formula & space group & case & functional & result & measured \\
\hline
Al$_{2}$SiO$_{5}$ & Cmcm & - & HSE06+BSE & refractive index at 589 nm including excitonic effects 1.787 & Al2SiO5 (fibrolite (sillimanite), Pnma): refractive index 1.665 (at 589 nm, mean of principal indices) \\
SiO$_{2}$ & Cc & (010) biaxial strain, ε = +1.6% & PBEsol & lowest q = 0 optical phonon frequency ν$_{opt}$ (minus sign if imaginary) 21.25 1/cm; mean electronic dielectric constant ε$_{∞}$ 2.186; isotropically averaged refractive index n(λ → ∞) 1.478 & unstrained SiO2 (tridymite, Cc): refractive index 1.47 (at 589 nm, average over directions); unstrained SiO2 (α-quartz, P3121): electronic permittivity 2.4 \\